r2SCAN+rVV10 gives the reaction SiHCl3(g) → SiHCl2* + Cl* (dissociative adsorption; the two halves go to the two atoms of one dimer) at whichever two nearby dimer atoms give the lowest path (bare Si and bare Si) on clean strained Si(001)-(2×1), ε∥ = −3.0% (surface supercell of 2.22 nm²) a formed Si-Si bond length in the final state (FS) of 2.33 Å and a length of the newly formed Cl-Si bond in the product of 2.08 Å.

r2SCAN+rVV10 predicts that the reaction SiH2Cl* + H* → SiH2* + HCl(g) (elimination from an adsorbed fragment; the group's Cl leaves with the other site's H, and its Si atom bonds to that site) at an atom of a step's edge and a top atom bonded to it (C-SiH2Cl and Si-H) on 4H-polytype SiC, (0001) surface with bilayer steps, remaining dangling bonds terminated by H (surface supercell of 2.62 nm²) has a formed Si-Si bond length in the final state (FS) of 2.25 Å.